r²SCAN+rVV10 run on Si(110) surface with each topmost Si atom bonded to one H atom, etch step (*Si)(*SiH)SiH2 + H(g) → (*SiH)SiH3 + *Si• (H• breaking the Si-Si back bond; once the site has reacted with 1 H2), computational cell spanning 1.25 nm² in the surface plane (remark: this method missed its lab check on barriers; for an etchant aimed at that atom, though a free one may go elsewhere; no saddle was found; semilocal DFT tends to lower or remove radicals' barriers) finished: activation energy relative to the start of the reaction path = 0.00 eV
r²SCAN+rVV10 run on (2×2)-O/Ru(0001) with 1/4 ML of O at hcp sites, reaction Ru(dmbd)(CO)3 → C9H9O3Ru* + H* (by C-H scission, on the surface's metal atoms; Ru(dmbd)(CO)3 = tricarbonyl(2,3-dimethylbutadiene)ruthenium), cell footprint 1.01 nm² (remark: this method missed its lab check on barriers) finished: activation energy from the adsorbed state = 1.79 eV, ΔE‡ relative to the separated reactants = -1.94 eV
ωB97M-V//r²SCAN+rVV10 run on fluorinated β-Ga2O3(010) with 11.6 F/nm², ligand transfer F* + GeCl4 → Cl* + GeFCl3, which hands Cl to a top Ga atom (originally bonded to 3 F and 2 O), simulation cell with a 1.37 nm² cross-section parallel to the surface (remark: r2SCAN+rVV10 missed its lab check on barriers; the surface is metastable, as it has a lower form) finished: activation barrier relative to the adsorbed state = 0.53 eV, saddle-point energy relative to the separated reactants = -0.28 eV, reverse barrier from the adsorbed products = 0.33 eV
HSE06-D3(BJ)//r²SCAN+rVV10 run on methylated amorphous SiO2 with 2.8 Si-CH3/nm² and 1.4 OH/nm² (model of SiOCH), reaction Ru(chd)(CO)3 → Ru(chd)(CO)2* + CO (Ru(chd)(CO)3 = tricarbonyl(1,3-cyclohexadiene)ruthenium), cell footprint 1.45 nm² (remark: r2SCAN+rVV10 missed its lab check on barriers; one patch of a glass that a learned potential made; the slab may have a lower form) finished: activation energy from the adsorbed state = 1.67 eV, ΔE‡ relative to the separated reactants = 0.92 eV
rev-vdW-DF2//r²SCAN+rVV10 run on (0001)-oriented 4H-SiC whose topmost Si atoms each carry one OH, etch step (*C)3Si(OH) + HF(g) → (*C)2SiF(OH) + *CH (HF breaking the Si-C back bond), computational cell spanning 0.98 nm² in the surface plane (remark: r2SCAN+rVV10 missed its lab check on barriers; on the hexagonally stacked one of this polytype's two terraces) finished: activation barrier relative to the adsorbed reactants = 3.46 eV, saddle-point energy relative to the separated-reactant asymptote = 2.96 eV, backward barrier = 1.46 eV
ωB97M-V//r²SCAN+rVV10 with a CCSD(T) cluster correction run on H-covered Si(001)-2×1, reaction PH3(g) + H* → PH2* + H2(g) (exchange with a surface group; the two bonds swap partners) at a surface Ge atom next to Si, cell cross-section 2.36 nm² parallel to the surface (remark: not checked against measurements) finished: activation barrier relative to the adsorbed state = 2.57 eV, ΔE_TS with reactants at infinite separation as reference = 2.29 eV, reverse barrier from the adsorbed products = 2.61 eV, energetic span δE, max(E_j − E_i) with state j after state i, desorption included = 2.57 eV
HSE06-D3(BJ)//r²SCAN+rVV10 with a CCSD(T) cluster correction run on β-Si3N4(0001) with 6.0 NH2 and 6.0 NH per nm², etch step (*N)2(*NH)SiF + FNO(g) → (*N)2SiF2 + *NH(NO) (FNO breaking the Si-N back bond (to *NH)), 1.50 nm² cell (remark: r2SCAN+rVV10 missed its lab check on barriers; a lower path may exist) finished: activation barrier relative to the adsorbed state = 1.37 eV, saddle-point energy relative to the separated reactants = 1.18 eV, barrier height for the reverse reaction = 0.37 eV, overall barrier height, max(E_j − E_i) for state j after state i = 1.37 eV
r²SCAN+rVV10 run on clean W(110) surface, reaction MoCl5 → MoCl5* (between the inhibitors) at a full inhibitor layer of ethanol (bound by EtOH → C2H5O* + ½ H2; 6.7 per nm²), cell footprint 1.48 nm² (remark: not checked against measurements; the adsorbed precursor is ionized, so this holds only at about one per cell; the inhibitors move aside, over an unknown barrier; the top may be a constrained point on the way into the layer) finished: activation energy from the adsorbed state = 1.75 eV
HSE06-D3(BJ)//r²SCAN+rVV10 with a ωB97M-V cluster correction run on Ge(110) surface with each topmost Ge atom bonded to one H atom, etch step (*Ge)(*GeH)2GeH + HF(g) → (*GeH)2GeHF + *GeH (HF breaking the Ge-Ge back bond), computational cell spanning 1.36 nm² in the surface plane (remark: r2SCAN+rVV10 missed its lab check on barriers) finished: activation barrier relative to the adsorbed reactants = 1.93 eV, saddle-point energy relative to the separated-reactant asymptote = 1.83 eV, backward barrier = 1.59 eV
RPBE//r²SCAN+rVV10 run on (0001)-oriented α-Al2O3 with a hydroxylated surface, 15.3 bridge-bonded OH per nm², reaction O-H* + InMe3 → O-InMe2* + CH4 (first ligand exchange), cell cross-section 1.37 nm² parallel to the surface (remark: r2SCAN+rVV10 missed its lab check on barriers) finished: activation barrier relative to the adsorbed state = 1.23 eV, ΔE_TS with reactants at infinite separation as reference = 1.26 eV, reverse barrier from the adsorbed products = 1.75 eV
HSE06-D3(BJ)//r²SCAN+rVV10 run on GaAs (111)A (clean, 2x2 reconstruction), reaction CBr4(g) → CBr3* + Br* (dissociative adsorption; CBr3 goes to the As atom and Br to the Ga atom) at two bonded surface atoms (bare Ga and bare As), cell cross-section 1.66 nm² parallel to the surface (remark: r2SCAN+rVV10 missed its lab check on barriers; its electronic state is in doubt) finished: activation barrier relative to the adsorbed state = 0.53 eV, ΔE_TS with reactants at infinite separation as reference = -0.27 eV, overall kinetic barrier (largest cumulative energy climb between any state and a later one) = 0.53 eV